| compound | case | functional | remark | charge-state transition level (1+/1−) under the CBM [eV] | trap depth below EC of the (+1/-1) level, after any downhill migration hop in each charge state [eV] |
|---|---|---|---|---|---|
| O vacancy capturing one H in amorphous Ga-Zn-O (Ga:Zn = 5:1) | mean over 17 sites with 3 Ga around the site | hybrid DFT (HSE06) | a learned potential made the glass; not checked against measurements; the RPA puts such levels lower in energy; at some sites another trap is over 1 eV lower | -0.05 | -0.16 |